Computed values

When beta-LiAlH$_4$ is calculated with PBEsol, the average electron effective mass is 0.49 m₀.
We ran PBE on ordered Zr$_{0.25}$Ti$_{0.75}$O$_2$ [C222] (sheared by +2.4% between the [100] and [010] axes) (remark: doubtful: the cells may differ in a second way, such as a distortion that only some of them made, so their differences needn't come from the stated change) and found that its average electron effective mass is 0.71 m₀.
When MgAl$_2$HfO$_6$ [R32] is calculated with PBE, the average electron effective mass is 0.48 m₀.
When ordered W$_{0.25}$Mo$_{0.75}$Te$_2$ [P$\bar{6}$m2] is calculated with rVV10, the average electron effective mass is 0.54 m₀.